{"compound": "calcium and zirconium co-doped GaN, hexagonal BN-like polymorph with planarity enforced, 16.7% and 16.7% of cation sites respectively", "system": "lattice-matched in plane to wurtzite (0001), biaxially strained by 0%, one SQS supercell (Ga32Ca8Zr8N48)", "method": "r²SCAN+rVV10", "effective coordination number (ECN) of Ga": 3.2, "mean bond length around Ga [Å]": 1.892, "effective coordination number (ECN) of Ca": 4.2, "mean bond length around Ca [Å]": 2.252, "effective coordination number (ECN) of Zr": 4.2, "mean bond length around Zr [Å]": 2.081}
{"compound": "B1-phase GaN with Ca occupying 12.5% and Ge occupying 12.5% of cation sites", "system": "stress-free, Ga36Ca6Ge6N48 SQS supercell, one configuration", "method": "r²SCAN+rVV10", "effective coordination number (ECN) of Ga": 4.3, "mean bond length around Ga [Å]": 2.028, "effective coordination number (ECN) of Ge": 4.8, "mean bond length around Ge [Å]": 1.969, "effective coordination number (ECN) of Ca": 5.7, "mean bond length around Ca [Å]": 2.397}
{"compound": "beryllium and titanium co-doped GaN, hexagonal BN-like polymorph with planarity enforced, 12.5% and 12.5% of cation sites respectively", "system": "stress-free, Ga36Be6Ti6N48 SQS supercell, one configuration", "method": "r²SCAN+rVV10", "effective coordination number (ECN) of Ga": 3.6, "mean bond length around Ga [Å]": 1.936, "effective coordination number (ECN) of Ti": 3.9, "mean bond length around Ti [Å]": 1.940, "effective coordination number (ECN) of Be": 3.1, "mean bond length around Be [Å]": 1.765}